{"formula": "gaseous n-Si4H10", "case": "name: tetrasilane", "xc": "binary-encounter-Bethe (BEB) theory on G0W0 levels//ωB97X-D3(BJ)", "remark": "not checked against measurements", "total electron-impact ionization cross section at 100 eV [Å²]": 16.6, "total electron-impact ionization cross section at 200 eV [Å²]": 12.1, "total electron-impact ionization cross section at 500 eV [Å²]": 6.58, "total electron-impact ionization cross section at 1000 eV [Å²]": 3.87}
{"formula": "•N≡Al2Ga dangling bond with an added H, near the interface of Si₃N₄ on polar-face Al₀.₂₅Ga₀.₇₅N", "case": "1.0 Å into the Al0.25Ga0.75N from interface 2, the N face, (000-1), of Al0.25Ga0.75N against Si3N4", "xc": "HSE", "remark": "one site in one model", "net spin moment (charge state 0) [μB]": 0.00}
{"formula": "otherwise H-covered Ge(001)-2×1", "case": "reaction F* + H* → HF(g) (recombinative desorption) at facing atoms of two dimer rows (Ge-F and Sn-H), 2.56 nm² cell", "xc": "RPBE//r2SCAN+rVV10", "remark": "r2SCAN+rVV10 missed its lab check on barriers; a state with two lone dangling bonds may have a lower, spin-polarized form", "activation barrier [eV]": 1.58, "reverse barrier (from the adsorbed products) [eV]": 0.54, "overall barrier (largest rise from any state to a later one, desorption included) [eV]": 1.58}
{"formula": "LaF₃(0001) slab", "case": "reaction La* + F* + NH3(g) → La(NH2)* + HF(g) at a top La atom (originally bonded to 9 F), 1.33 nm² cell", "xc": "RPBE//r2SCAN+rVV10", "remark": "not checked against measurements", "reaction energy of the ligand's uptake [eV]": 1.62}